## Al5As2Sb3 [Cm]
r²SCAN results
volume per atom: 26.7 Å³ per atom

## Mn2Cr3AlSe8 [R-3m], sulfur on the selenium site (next to 3 Cr and 1 Mn), substitution level 1/16
r²SCAN results
total spin magnetic moment of the cell: 38 Bohr magnetons
max. atomic spin moment ms: 4.373 Bohr magnetons

## Ti2As [P31m]
PBEsol results
electronic DOS in a window of about ±0.4 eV centered on the Fermi energy: 0.963 states/eV per atom

## Y3Ir2Ga9 [C2/m], neutral iridium-site vacancy, 28-atom supercell, elemental reference states
PBEsol results
formation energy: 1.22 eV